{"formula": "gallium dangling bond bonded to three N with Mg substituted for the gallium atom, near the interface of Si3N4 on the polar faces of Al0.25Ga0.75N", "case": "in Al0.25Ga0.75N, 0.6 Å from the metal-polar Al0.25Ga0.75N(0001)/Si3N4 interface (no. 1)", "xc": "r²SCAN", "remark": "one site in one model; not checked against measurements", "passivation reaction energy (negative if exothermic) exchanging atoms with hcp Mg and α-Ga (Fermi level at mid-gap of Al0.25Ga0.75N) [eV]": -0.99}